DFT results

- titanium monosilicide (Pnma, no. 62), Zn dopant on a Si site (Zn_Si): r²SCAN (remark: not checked against measurements) Zn impurity formation energy, referenced to bulk Zn and bulk Si 1.11 eV
- TaTiN₂ (I4₁/amd, no. 141), Pt dopant on a N site (Pt_N), an ordered alloy: PBEsol on r2SCAN geometries (remark: not checked against measurements) heat of solution of platinum (references: bulk Pt, N₂) 6.21 eV
- nickel disilicide (Fm3̄m, no. 225), Zn dopant on a Ni site (Zn_Ni), rich limits set by the pure elements or spontaneous vacancies, ignoring other compounds: RPBE on r2SCAN geometries (remark: not checked against measurements) dissolution energy of Zn from bulk Zn (Ni-rich) 2.92 eV, dissolution energy of Zn from bulk Zn (Si-rich) 1.98 eV
- zirconium carbide (Fm3̄m, no. 225), Ti dopant on a Zr site (Ti_Zr): PBEsol on r2SCAN geometries (remark: not checked against measurements) Ti impurity formation energy, referenced to bulk Ti and bulk Zr 0.58 eV
- Rh atom dissolved interstitially in amorphous CaMgSi₂O₆, charge +2, Fermi level at mid-gap, mean over cells' lowest sites: r²SCAN (remark: not checked against measurements; a learned potential made the glass) solution energy relative to bulk Rh 3.09 eV, dissolution energy with respect to a free Rh atom -2.32 eV
- an extra Tl atom in amorphous Al2O3, charge +2, Fermi level at mid-gap, mean over cells' lowest sites: HSE06 on r2SCAN geometries (remark: not checked against measurements; a learned potential made the glass; charge or spin leaves the guest in some cells; the glass settled further in some cells) dissolution energy with respect to a free Tl atom 0.94 eV
- Ta5N6 (P63/mcm), Sb on N's site: RPBE on r2SCAN geometries (remark: not checked against measurements) heat of solution of antimony (references: bulk Sb, N₂) 6.59 eV
- AuAl2 (Fm-3m), Ta on Au's site: r²SCAN (remark: not checked against measurements) Ta impurity formation energy, referenced to bulk Ta and bulk Au 4.30 eV
- TiC (Fm-3m), K on Ti's site, rich limits set by the pure elements or spontaneous vacancies, ignoring other compounds: PBEsol on r2SCAN geometries (remark: not checked against measurements) dissolution energy of K from bulk K (Ti-rich) 10.51 eV, dissolution energy of K from bulk K (C-rich) 9.84 eV
- amorphous GeS₂ network, one Kr atom, at one cell's lowest site, centred 3.81 Å from the nearest atom of the undisturbed glass, closest contact Kr to S 3.82 Å: PBE0-D3(BJ) on r2SCAN+rVV10 geometries (remark: not checked against measurements; a learned potential made the glass) solution energy E_sol (gas-phase reference, negative = bound) -0.33 eV
- palladium silicide (P6̄2m, no. 189), Y dopant on a Pd site (Y_Pd), the lowest of the inequivalent sites, rich limits set by the pure elements or spontaneous vacancies, ignoring other compounds: RPBE on r2SCAN geometries (remark: not checked against measurements) dissolution energy of Y from bulk Y (Pd-rich) -0.58 eV, dissolution energy of Y from bulk Y (Si-rich) -1.58 eV
- interstitial Ni in H-free amorphous SiOC at 9% C, charge 0, mean over cells' lowest sites: PBEsol on r2SCAN geometries (remark: not checked against measurements; the glass is a bond-switching model) solution energy relative to bulk Ni 2.05 eV, dissolution energy with respect to a free Ni atom -3.41 eV
- V2N (P-31m), interstitial Pd: r²SCAN (remark: not checked against measurements) solution energy of Pd relative to bulk Pd 5.08 eV
- AlTiN₂ (I4₁/amd, no. 141), bound I–vacancy pair, with the vacancy on the N site,, I next to 3 Al and 3 Ti and 10 N, including the vacancy's formation, I taken from HI with release of H2, removed N referred to the pure element: RPBE on rescaled r2SCAN geometries (remark: not checked against measurements; the small cell strains the trapped impurity, raising its energy) solution energy without ZPE correction 11.48 eV, solution energy including r2SCAN zero-point energy 11.52 eV
- tantalum disilicide (P6₂22, no. 180), La dopant on a Si site (La_Si): PBEsol on r2SCAN geometries (remark: not checked against measurements) La impurity formation energy, referenced to bulk La and bulk Si 5.03 eV
- Ta₄N₅ (I4/m, no. 87), bound C–vacancy pair, with the vacancy on the N site,, the lowest of the inequivalent N sites, C next to 5 Ta, including the vacancy's formation, C taken from CH4 with release of H2, removed N referred to the pure element: r²SCAN (remark: not checked against measurements) solution energy without ZPE correction 2.58 eV, zero-point-corrected energy of solution ΔE_sol 2.03 eV